First-principles data

Compound & Space group & Case & Functional & Result \\
\hline
Fe2PtPd & Cmmm & - & HSE06 & magnetic moment 1.85 μB per atom \\
Al1 Bi1 Li1 O6 Sc1 & No. 146 & ε_[1-100] = -1.5%, uniaxial & PBEsol & calculated smallest direct gap 1.359 eV \\
Ga1 H4 In1 Na2 & No. 38 & ε_[001] = +1.6%, uniaxial & r2SCAN & calculated smallest direct gap 1.147 eV \\
Al1 Co4 Ga5 Ir2 & No. 139 & - & PBEsol+DMFT & largest lasting moment of a d shell in the paramagnet 0.256 μB; largest instantaneous moment of a d shell 1.363 μB; mass enhancement of the quasiparticles 1.512 \\